HSE06 ΔSCF on r2SCAN geometries gives an O atom (neighbours Zn at 1.88 Å (which has 3 O), Zn at 1.98 Å (4 O), Zn at 2.07 Å (4 O), In at 2.17 Å (6 O); 3.48 Å from the defect) at an O vacancy holding one H (charge -1; as H on metal; the missing O was bonded to 2 In and 2 Zn; nearest metals In at 1.7 Å, Zn at 1.9 Å, Zn at 2.0 Å, Zn at 2.6 Å and Zn at 3.3 Å) in amorphous indium gallium zinc oxide with an atomic ratio of In:Ga:Zn = 1:1:2 (remark: not checked against measurements; a learned potential made the glass; it may ionize in a larger cell; metals trap two of the electrons, and in HSE06 such forms are almost never as stable as charge +1; includes a lasting rearrangement of the glass; without the cell's charged background, about 0.2 eV higher per unit of positive charge) an E_B(O 1s) − ⟨E_B(O 1s, defect-free film)⟩ of 0.16 eV.

PBEsol ΔSCF on r2SCAN+rVV10 geometries gives an O atom (bonded to H and O) of intact adsorbed H2O2 on clean C54-TiSi2(001) (coverage 0.64 per nm²) (remark: not checked against measurements; the thin slab distorts; the surface is metastable, as it has a lower form; at best metastable, as a reacted form is lower) an O 1s binding energy shift vs. O bound to H and O in gaseous H2O2, after adding the work function of the adsorbate-free surface of -5.77 eV.